According to r2SCAN on r2SCAN+rVV10 geometries, a surface Co atom (bonded to 9 Co, and to Al of the adsorbate; level with the adsorbate-free surface's top heavy atom) beside intact adsorbed AlMe2Cl on bare Co(0001) (coverage 1.19 per nm²) (remark: partly dissociated, with a bond stretched by over 18%; at best metastable, as a reacted form is lower) has a Co Bader charge (ground state) of -0.28 e, a Bader charge of Co with the core hole (hole charge included) of -0.30 e, a ground-state spin moment on the cobalt atom of 1.73 μ_B and a site-resolved Co spin moment after core-hole creation of 0.43 μ_B.
According to r2SCAN on r2SCAN+rVV10 geometries, a surface Co atom (bonded to 7 Si, and to Br of the adsorbate; 0.5 Å below the adsorbate-free surface's top heavy atom; one of 2 alike) beside reacted SiBr4 (split into Br2Si (on Co and Si) and 2 × Br (on Co and Si)) on Si-terminated bare CoSi2(111) surface (outermost trilayer Si-Co-Si) (surface coverage 0.91 nm⁻²) (remark: other products may be lower) has a Co Bader charge (ground state) of -0.89 e, a Bader charge of Co with the core hole (hole charge included) of -0.62 e and an initial-state Co 2p3/2 CLS range over like atoms (max − min) of 0.07 eV.